Q: What does PET-OMat-S (machine-learned potential) give for the neutral V$_{Si}$ defect (next to 1 Nb and 3 Te) in ScSi$_{2}$NbTe$_{8}$ (space group Cm, monoclinic) (relative to the pure elements, supercell of 36 atoms)?
A: The formation energy is 1.5 eV.

Task: estimate the r2SCAN+D3(BJ) result for W$_{3}$VS$_{8}$ (space group Pmm2, orthorhombic).
Answer: volume 18 Å³/atom

Task: estimate the DFT (PBE) result for Ag3TaS2Te2 (space group Cmm2).
Answer: electron effective mass 1.02 m_e

Q: What does DFT (PBE) give for the (001) face of W$_{2}$MoSi$_{6}$ (space group C222, orthorhombic) (13.3 Å thick film)?
A: The surface energy is 2.0 J/m2.

Task: estimate the DFT (PBE) result for the (010) face of Cd$_{3}$ZnSe$_{2}$Te$_{2}$ (space group Cm, monoclinic) (4.4 Å thick film).
Answer: mean distance to the nearest neighbour 2.570 Å, distance between the film's outermost nuclei 3.412 Å and shortest distance between two atoms 2.398 Å

Task: estimate the r2SCAN+rVV10 result for Hf$_{3}$Se$_{5}$Te (space group R3, rhombohedral).
Answer: hole mass (harmonic mean over directions) 0.249 m_e

Task: estimate the PBE+D4 result for a film, in (110) orientation, of gallium phosphide (slab thickness of about 10 Å).
Answer: computed smallest direct gap 1.690 eV

Q: What does DFT (PBE) give for an atomically thin sheet of tantalum disulfide (space group R-3m, rhombohedral) (number of layers: 3)?
A: The computed band gap is 0.0 eV.